Compound & Space group & System & Functional & Remark & Result \\
\hline
silicon & - & Al–B complex (Al$_{\mathrm{Si}}$–B$_{\mathrm{Si}}$), most stable geometry for each charge state & HSE06 & - & (0/-1) charge transition level above the VBM at -1.5% hydrostatic volume change 0.079 eV; (0/-1) charge transition level above the VBM at +1.5% hydrostatic volume change 0.105 eV; ε(0/-1) − E$_{VBM}$ at -2% (001) biaxial strain, lowest-energy orientation 0.036 eV; thermodynamic transition level (0/-1) relative to the valence band maximum, uniaxial stress along [110] giving -1% strain, energetically preferred orientation 0.046 eV; thermodynamic transition level (0/-1) relative to the valence band maximum, uniaxial stress along [110] giving +1% strain, energetically preferred orientation 0.074 eV \\
alpha-Al2O3 & R-3c & As on Al's site, in its lowest form at each charge & HSE06 & not checked against measurements & (+2/0) charge transition level above the VBM at -1.5% hydrostatic volume change 3.825 eV; (+2/0) charge transition level above the VBM at +1.5% hydrostatic volume change 3.667 eV; ε(+2/0) − E$_{VBM}$ at -2% biaxial (001) strain 3.894 eV; ε(+2/0) − E$_{VBM}$ at +2% biaxial (001) strain 3.371 eV; Fermi level above E$_V$ at which the stable charge state changes between +2 and 0, at -1% strain under uniaxial stress along [100] 3.770 eV; Fermi level above E$_V$ at which the stable charge state changes between +2 and 0, at +1% strain under uniaxial stress along [100] 3.677 eV \\